First-principles data

We ran DFT (PBEsol) on Sr₃Ga₃Ge₂SbO₁₄ in P321 (+1.5% (0001) biaxial strain) and found that its static dielectric constant is 15.5.
We ran DFT (PBEsol) on BaCa3Te4 in Cmmm and found that its static dielectric constant is 13.5.
When Na₃H₂F in I4/mmm is calculated with r2SCAN+D4, the static dielectric constant is 6.7.
When scheelite-type LuVO4 in I41/a (+2.4% biaxial strain in the (110) plane) is calculated with r2SCAN meta-GGA, the static dielectric constant is 17.2.
When Rb₂AcYS₄ in P2/m (with the lattice vectors of Rb₂AcYSe₄) is calculated with DFT (PBEsol), the static dielectric constant is 17.7.
When LaYV₂O₈ in I4̄m2 (at 12 GPa) is calculated with DFT (PBEsol), the static dielectric constant is 10.7.
We ran r2SCAN meta-GGA on Ba₂ZnH₆ in P3̄m1 (+1.2% (0001) biaxial strain) and found that its static dielectric constant is 16.2.
When LiGaS₂ in I4̄2d (with the lattice vectors of LiInS₂) is calculated with DFT (PBEsol), the static dielectric constant is 8.9.
We ran r2SCAN+D3(BJ)-ATM on Rb₃TeF in Pm3̄m and found that its static dielectric constant is 8.3.
We ran r2SCAN meta-GGA on LiAgGa₂S₄ in I4̄ and found that its static dielectric constant is 8.1.
When RbLi2ScAs2 in P-3m1 is calculated with SG4 (remark: doubtful), the static dielectric constant is 27.5.
We ran SG4 on RbAlS₂ in Ama2 and found that its static dielectric constant is 9.3.
When MgBe₂F₆ in P3̄1m is calculated with DFT (PBEsol), the static dielectric constant is 11.6.
We ran r2SCAN meta-GGA on brownmillerite Sr₂In₂O₅ and found that its static dielectric constant is 12.9.
When TlScF₆ in R3̄ is calculated with r2SCAN meta-GGA, the static dielectric constant is 8.2.
When BaRaCaSO₆ in F4̄3m is calculated with r2SCAN+D3(BJ), the static dielectric constant is 15.9.
Experiment gives Sr2TiO4 (I4/mmm) a static permittivity of 37 (ceramic, microwave frequency). When K2NiF4-type Sr₂TiO₄ is calculated with LDA+U, the static dielectric constant is 37.6.
When CaHg₃F₈ in Pm3̄m is calculated with DFT (PBEsol), the static dielectric constant is 10.1.
We ran r2SCAN meta-GGA on Mg4Ga2AsPN8 in Pm and found that its static dielectric constant is 8.8.
When BeZn3STe3 in R3m is calculated with r2SCAN meta-GGA, the static dielectric constant is 10.0.
When Ti₂Pt₂GeSn in R3m is calculated with r2SCAN meta-GGA, the static dielectric constant is 23.5.
When Be2AsN3 in Cmc21 (at 10 GPa) is calculated with DFT (PBEsol), the static dielectric constant is 9.1.
When unstrained ZnS (sphalerite, F-43m) is measured, the static permittivity is 8.3 (at 10^12 Hz). When zinc-blende ZnS ([110], [001] shear strain component = +4.5%) is calculated with r2SCAN meta-GGA, the static dielectric constant is 8.6.
When NaPtO₆I in P312 is calculated with DFT (PBEsol), the static dielectric constant is 8.0.